CuAlGeS₄ (space group No. 82) | r²SCAN | density of states effective mass for electrons 0.97 m₀ | effective density of states for electrons at room temperature 2.4e+19 cm^-3 | energy separation to the next conduction band 0.82 eV | effective mass of holes 2.0 m₀ | valence band DOS mass 9.2 m₀ | NV (300 K) 7e+20 cm^-3